A surface W atom (bonded to 10 W, and to N and Sn of the adsorbate; 0.1 Å above the adsorbate-free surface's top heavy atom; one of 3 alike) beside reacted Sn(NMe2)4 (split into C4H12N2Sn (on W) and 2 × C2H6N (on W)) on bare W(110) slab (adsorbed at a surface density of 0.88 × 10¹⁴ per cm²) was studied in PBEsol ΔSCF on r²SCAN+rVV10 geometries (remark: its lab check passed, but had no case like this; other products may be lower), where its W 4f7/2 core-level binding energy (CLBE, Fermi-level reference, aligned to one measured peak) equals 31.30 eV and its W 4f7/2 binding energy shift relative to the substrate peak equals -0.09 eV.